optB88-vdW//rev-vdW-DF2 predicts that the reaction Mo((CH3)3CN)2(N(CH3)2)2(g) + 8 H2O(g) → Mo(s) + 2 CH3C(CH2)CH3(g) + 4 CO2(g) + 15 H2(g) + 2 N2(g) (remark: this method missed its lab check, putting depositions too far uphill) has a reaction energy without zero-point or thermal corrections of 6.99 eV, a ΔG$_{rxn}$ (200 °C, each gas at 1 bar) of -4.23 eV, a ΔG$_{rxn}$ (300 °C, each gas at 1 bar) of -5.94 eV and a ΔG$_{rxn}$ (400 °C, each gas at 1 bar) of -7.68 eV.
rev-vdW-DF2 predicts that the reaction Rh(acac)(cod)(g) + 11/2 N2H4(g) → Rh(s) + 11 HCN(g) + 2 CO(g) + 15 H2(g) (acac: acetylacetonate, cod: 1,5-cyclooctadiene) (remark: this method missed its lab check, putting depositions too far uphill) has a reaction energy without zero-point or thermal corrections of 16.85 eV, a ΔG$_{rxn}$ (200 °C, each gas at 1 bar) of -1.94 eV, a ΔG$_{rxn}$ (300 °C, each gas at 1 bar) of -4.99 eV and a ΔG$_{rxn}$ (400 °C, each gas at 1 bar) of -8.07 eV.
optB88-vdW//rev-vdW-DF2 gives the reaction 3 Rh(CH2CHCH2)3(g) + 8 SiH3Cl(g) → Rh3Si4(s) + 9 CH3CHCH2(g) + 4 SiCl2(g) + 15/2 H2(g) (remark: this method missed its lab check, putting depositions too far uphill) a reaction energy without zero-point or thermal corrections of -5.62 eV, a ΔG$_{rxn}$ (200 °C, each gas at 1 bar) of -12.41 eV, a ΔG$_{rxn}$ (300 °C, each gas at 1 bar) of -13.83 eV and a ΔG$_{rxn}$ (400 °C, each gas at 1 bar) of -15.24 eV.
optB88-vdW//rev-vdW-DF2 gives the reaction Ru(PF3)5(g) + 15 H2O(g) → Ru(s) + 15/2 O2(g) + 5 PH3(g) + 15 HF(g) (remark: this method missed its lab check, putting depositions too far uphill) a reaction energy without zero-point or thermal corrections of 45.79 eV, a ΔG$_{rxn}$ (200 °C, each gas at 1 bar) of 35.80 eV, a ΔG$_{rxn}$ (300 °C, each gas at 1 bar) of 34.11 eV and a ΔG$_{rxn}$ (400 °C, each gas at 1 bar) of 32.42 eV.
rev-vdW-DF2 gives the reaction Ir(acac)3(g) + 3/2 SiH(CH3)3(g) → Ir(s) + 3/2 SiH3OC(CH3)(CHC(CH3)(O))(g) + 3/2 Hacac(g) + 9/4 C2H4(g) (Hacac: acetylacetone (enol), acac: acetylacetonate) (remark: this method missed its lab check, putting depositions too far uphill) a reaction energy without zero-point or thermal corrections of 2.66 eV, a ΔG$_{rxn}$ (200 °C, each gas at 1 bar) of 0.12 eV, a ΔG$_{rxn}$ (300 °C, each gas at 1 bar) of -0.34 eV and a ΔG$_{rxn}$ (400 °C, each gas at 1 bar) of -0.79 eV.
optB88-vdW//rev-vdW-DF2 predicts that the reaction 2 MoOCl4(g) + 7/2 SiH4(g) → MoSi2(s) + MoO2Cl2(g) + 3/2 SiCl4(g) + 7 H2(g) (remark: this method missed its lab check, putting depositions too far uphill) has a reaction energy without zero-point or thermal corrections of -4.80 eV, a ΔG$_{rxn}$ (200 °C, each gas at 1 bar) of -6.88 eV, a ΔG$_{rxn}$ (300 °C, each gas at 1 bar) of -7.27 eV and a ΔG$_{rxn}$ (400 °C, each gas at 1 bar) of -7.67 eV.